| Crystal | System | Functional | Remark | In, Ga and H hyperfine-induced ESR width (SD of the full spectrum about its centre) [mT] | Root-mean-square width of the entire electron spin resonance spectrum arising from indium, gallium and hydrogen hyperfine interactions (neglecting the nucleus that broadens it most) [mT] | Spin PR (fraction of the ~170-atom supercell) |
|---|---|---|---|---|---|---|
| amorphous InGaZnO4 (cooled at 270 K/ps) | O vacancy holding one H (charge 0; as H on metal; the missing O was bonded to 1 In, 1 Ga and 2 Zn; nearest metals Ga at 1.8 Å, Zn at 2.1 Å, In at 2.4 Å, Zn at 2.6 Å and Ga at 2.6 Å) | LAK on r²SCAN geometries | not checked against measurements; a learned potential made the glass; this form is never the stable one in HSE06 | 165.1 | 46.5 | 0.050 |